{"compound": "L21 Co2MnGa", "system": "vanadium dopant on a Co site, 1/16 substitution", "method": "MACE-MPA-0 (machine-learned potential)", "energy of substitution [eV]": 0.23}
{"compound": "hexagonal Mg6CoSn2", "space_group": "P-62m, #189", "system": "Au_{Mg} (13-fold site), 1/18 substitution", "method": "r2SCAN+rVV10", "energy of substitution [eV]": -0.11}